DFT results

ZnPt2Ga [I4/mmm] by mBEEF -> electronic density of states near the Fermi level (within about 0.2 eV) 0.198 states/eV per atom, mean Fermi velocity ⟨vF⟩ 11.88 10⁵ m/s
Al₂NP [P-4m2, No. 115], uniaxial strain ∥ [100]: -0.8% by TASK (remark: doubtful: the average over energy may be far from the value at the Fermi level itself, and can even change the other way) -> electronic density of states near the Fermi level (within about 0.2 eV) 0.051 states/eV per atom
AgCu₂I₄ [P-42m, No. 111], (001) in-plane biaxial strain of +1.2% by DFT-PBEsol (remark: doubtful: the average over energy may be far from the value at the Fermi level itself, and can even change the other way) -> electronic density of states near the Fermi level (within about 0.2 eV) 0.706 states/eV per atom
W₃Ru [Pm-3n, No. 223] by hybrid DFT (HSE06) -> electronic density of states near the Fermi level (within about 0.2 eV) 0.654 states/eV per atom
TaRu₃Ga₂ [P4/mmm, No. 123] by DFT-PBEsol (remark: doubtful) -> electronic density of states near the Fermi level (within about 0.2 eV) 0.355 states/eV per atom
MnP-type tungsten monophosphide [Pnma, No. 62], +4.5% biaxial strain in (001), no Poisson relaxation by DFT (r2SCAN) -> electronic density of states near the Fermi level (within about 0.2 eV) 0.488 states/eV per atom, E_strain 74.42 meV/atom, average in-plane stress (tensile positive) 16.08 GPa
NbNiCuAl [F-43m, No. 216], lattice parameters set to ZrNiCuAl values by DFT (r2SCAN) -> electronic density of states near the Fermi level (within about 0.2 eV) 0.548 states/eV per atom, mean Fermi velocity ⟨vF⟩ 3.797 10⁵ m/s, largest atomic spin magnetic moment 0.000 μ_B
TaFeCoSi [F-43m, No. 216] by r²SCAN+rVV10 -> electronic density of states near the Fermi level (within about 0.2 eV) 0.200 states/eV per atom, mean Fermi velocity ⟨vF⟩ 3.033 10⁵ m/s, spin polarization around the Fermi energy 99.74 %, largest atomic spin magnetic moment 1.208 μ_B
TaSi₂ (tantalum disilicide) [Cmcm, No. 63] by DFT (r2SCAN) -> electronic density of states near the Fermi level (within about 0.2 eV) 0.367 states/eV per atom, orientationally averaged unscreened plasma frequency 4.603 eV, ⟨ρλ⟩ (orientational average) 14.14 10⁻¹⁶ Ω m²; vs experimental value: TaSi2 (P6222): plasma energy = 3.45 eV (optical)
Si₂CGe [P-4m2, No. 115], under an applied pressure of 5 GPa by DFT-PBEsol -> electronic density of states near the Fermi level (within about 0.2 eV) 0.224 states/eV per atom, mean Fermi velocity ⟨vF⟩ 5.679 10⁵ m/s, orientationally averaged unscreened plasma frequency 3.909 eV, basal-plane Drude plasma energy ħω_p 4.334 eV, Drude plasma energy ħω_p along the c axis 2.876 eV, ⟨ρλ⟩ (orientational average) 20.55 10⁻¹⁶ Ω m²
ZnLaNi₂As₂ [P-3m1, No. 164], lattice parameters set to MgLaNi₂As₂ values by DFT-PBEsol -> electronic density of states near the Fermi level (within about 0.2 eV) 0.640 states/eV per atom, orientationally averaged unscreened plasma frequency 3.295 eV, basal-plane Drude plasma energy ħω_p 3.377 eV, Drude plasma energy ħω_p along the c axis 3.125 eV, ⟨ρλ⟩ (orientational average) 15.96 10⁻¹⁶ Ω m², ρ0λ within the basal plane 15.65 10⁻¹⁶ Ω m²
Fe₂Pd₄CuPt [Cmmm, No. 65], under an applied pressure of 4 GPa by AM05 -> electronic density of states near the Fermi level (within about 0.2 eV) 0.706 states/eV per atom, spin polarization around the Fermi energy -38.63 %, largest atomic spin magnetic moment 3.182 μ_B
Ni₄Au [R-3m, No. 166] by MS1 -> electronic density of states near the Fermi level (within about 0.2 eV) 1.052 states/eV per atom, spin polarization around the Fermi energy -71.25 %, largest atomic spin magnetic moment 0.842 μ_B
Nb₃Ru [Fm-3m, No. 225], under an applied pressure of 10 GPa by SCAN -> electronic density of states near the Fermi level (within about 0.2 eV) 0.526 states/eV per atom, mean Fermi velocity ⟨vF⟩ 5.805 10⁵ m/s
Ta₅Pt [C2/m, No. 12], (100) in-plane biaxial strain of +1.5% by AM05 -> electronic density of states near the Fermi level (within about 0.2 eV) 0.699 states/eV per atom
1T-silicon ditelluride by BEEF-vdW -> electronic density of states near the Fermi level (within about 0.2 eV) 0.474 states/eV per atom, mean Fermi velocity ⟨vF⟩ 5.137 10⁵ m/s
Zr₄CN [Cmmm, No. 65], (010) in-plane biaxial strain of -1% by hybrid DFT (HSE06) -> electronic density of states near the Fermi level (within about 0.2 eV) 0.431 states/eV per atom, E_strain 4.245 meV/atom, average in-plane stress (tensile positive) -4.210 GPa
MoRh [P4/mmm, No. 123] by hybrid DFT (HSE06) -> electronic density of states near the Fermi level (within about 0.2 eV) 0.363 states/eV per atom, mean Fermi velocity ⟨vF⟩ 9.838 10⁵ m/s
MgYCu2 [Fm-3m] by DFT (LDA) -> electronic density of states near the Fermi level (within about 0.2 eV) 0.781 states/eV per atom, mean Fermi velocity ⟨vF⟩ 4.657 10⁵ m/s
δ-AuSn [P63/mmc], +2% uniaxial strain along [1-100] by TM -> electronic density of states near the Fermi level (within about 0.2 eV) 0.341 states/eV per atom, mean Fermi velocity ⟨vF⟩ 11.17 10⁵ m/s, E_strain -0.243 meV/atom, σ_uniaxial (tensile > 0) 0.282 GPa
Mo₃In [Cmmm, No. 65], lattice parameters set to Nb₃In values by MS-PBEl -> electronic density of states near the Fermi level (within about 0.2 eV) 0.715 states/eV per atom, mean Fermi velocity ⟨vF⟩ 4.606 10⁵ m/s
WSnS₂Se₂ [P-3m1, No. 164], lattice parameters set to VSnS₂Se₂ values by r²SCAN+rVV10 -> electronic density of states near the Fermi level (within about 0.2 eV) 0.241 states/eV per atom
GaAlNAs [R3m, No. 160], +3.6% [0001]/[11-20] shear strain by hybrid DFT (HSE06) -> electronic density of states near the Fermi level (within about 0.2 eV) 0.112 states/eV per atom
ordered Mg₀.₅Cd₀.₅PtIn [P-4m2, No. 115], (001) in-plane biaxial strain of -2% by DFT-PBEsol -> electronic density of states near the Fermi level (within about 0.2 eV) 0.406 states/eV per atom, average in-plane stress (tensile positive) -2.109 GPa